Q: What does RPBE + transition-state theory with r²SCAN vibrations give for the scandium silicide ScSi (space group No. 63) (0.2 at.% excess Si) (remark: the same calculation in r2SCAN missed its lab check on diffusion in compounds; a lower path may exist)?
A: The activation energy for net-transport (not tracer) diffusion of Sc along the a axis at 300 °C is 2.00 eV, the log10 of the mass-transport (non-tracer) diffusion coefficient of Sc along the a axis in cm²/s at 100 °C is -32.5, the log10 of the mass-transport (non-tracer) diffusion coefficient of Sc along the a axis in cm²/s at 300 °C is -23.0 and the log10 of the mass-transport (non-tracer) diffusion coefficient of Sc along the a axis in cm²/s at 400 °C is -20.4.

Q: What does r²SCAN + transition-state theory with r²SCAN vibrations give for intermetallic Al₃Sc (space group No. 221) (0.2 at.% excess Sc) (remark: this method missed its lab check on diffusion in compounds; a lower path may exist)?
A: The local Arrhenius slope at 300 °C, as an activation energy, of the net-transport (not tracer) diffusivity of Sc is 1.94 eV, the log10 of the mass-transport (non-tracer) diffusion coefficient of Sc in cm²/s at 100 °C is -30.5, the log10 of the mass-transport (non-tracer) diffusion coefficient of Sc in cm²/s at 300 °C is -21.4, the log10 of the mass-transport (non-tracer) diffusion coefficient of Sc in cm²/s at 400 °C is -18.8, the pre-exponential term D0 of Sc diffusion (net transport, not tracer) is 5e-05 cm²/s and the activation volume ΔV* of the net-transport diffusion coefficient of Sc (not the tracer coefficient) is 0.95 atomic volumes.